Simulation summary

Task: estimate the r2SCAN meta-GGA result for the (100) surface of MoPt2 (space group Immm, no. 71) (film 9.6 angstroms in thickness).
Answer: E_vac − E_F 4.64 eV

Task: estimate the r2SCAN meta-GGA result for In_Ti in MAX-phase Ti2GaN (on 1 of 16 sublattice sites).
Answer: substitution energy 3.92 eV

Task: estimate the DFT (PBEsol) result for neutral Al_i in Hf4Nb2Al3C3 (space group C2/c, no. 15) (supercell size: 24 atoms).
Answer: density of states within about 0.4 eV of the Fermi energy 0.343 states/eV per atom

Task: estimate the MACE-MPA-0 (machine-learned potential) result for Cr_Mn in MnCuZn6 (space group P4/mmm, no. 123) (on 1 of 4 sublattice sites) (remark: doubtful: it relaxed to a cell whose proportions differ from the given one's by over 8%).
Answer: substitution energy 0.42 eV